the reactant complex of the gas-phase ligand exchange Pt(CH3)Cl(CO)2 + Al(CH3)3 → Pt(CH3)2(CO)2 + Al(CH3)2Cl, singlet; PW6B95-D3(BJ)//ωB97X-D3(BJ) (remark: not checked against measurements); enthalpy minus the summed enthalpies of the isolated reactants, all at 298 K: -55.5 kJ/mol
reactant complex of the gas-phase ligand exchange Hf(N(CH3)2)4 + Zn(C2H5)2 → Hf(N(CH3)2)3(C2H5) + Zn(N(CH3)2)(C2H5), singlet state; r2SCAN-D4//ωB97X-D3(BJ) (remark: not checked against measurements); enthalpy minus the summed enthalpies of the isolated reactants, all at 298 K: -41.1 kJ/mol